First-principles data

Task: estimate the r²SCAN result for BiLaO₄ in C2/c, no. 15.
Answer: stiffness matrix element C44 55.0 GPa, stiffness matrix element C55 59.8 GPa, stiffness matrix element C66 48.8 GPa, stiffness matrix element C15 7.0 GPa, stiffness matrix element C25 -1.9 GPa and stiffness matrix element C35 -22.8 GPa